[DFT (r2SCAN)] ZnSc2S4 in Fd-3m (remark: without LO-TO splitting): top zone-centre optical mode = 379 cm⁻¹
[r2SCAN+U] Mg2CoO4 in P4122 (remark: without LO-TO splitting): top zone-centre optical mode = 700 cm⁻¹
[DFT (r2SCAN)] Y3NiBS7 in P6_3, #173 (remark: without LO-TO splitting): top zone-centre optical mode = 628 cm⁻¹